{"formula": "La2PbHfO6", "sg": "No. 148", "case": "(0001) in-plane biaxial strain of +3%, no out-of-plane cell relaxation", "xc": "PBE", "total energy per atom referenced to zero strain [meV per atom]": 23.68, "⟨σ∥⟩ (tension positive) [GPa]": 7.366}
{"formula": "W2MoC2Si", "sg": "Amm2", "case": "+6.75% shear strain between [001] and [010]", "xc": "PBE", "density of states within about 0.2 eV of the Fermi energy [states/eV per atom]": 0.442, "total energy per atom referenced to zero strain [meV per atom]": 10.62, "τ [GPa]": 4.338}
{"formula": "tetragonal PbTiO3", "case": "uniaxial strain ε = -1.5% along [110]", "xc": "PBE", "lattice parameter a [Å]": 3.812, "c [Å]": 4.835, "density [g/cm³]": 7.162, "mean nearest-neighbour distance [Å]": 1.990, "shortest Ti–X distance (X in the first shell) [Å]": 1.750, "largest Ti–ligand distance in the first coordination shell [Å]": 1.750, "measured": "unstrained PbTiO3 (P4mm): density = 7.9 g/cm³ (single crystal); unstrained PbTiO3 (macedonite, tetragonal, P4mm): a = 3.889 Å"}
{"formula": "ordered Pb3Hg0.5Zn0.5Se4", "sg": "No. 10", "case": "(001) in-plane biaxial strain of +2.4%, no out-of-plane cell relaxation", "xc": "MACE-MPA-0 (machine-learned potential)", "total energy per atom referenced to zero strain [meV per atom]": 6.493, "⟨σ∥⟩ (tension positive) [GPa]": 1.380}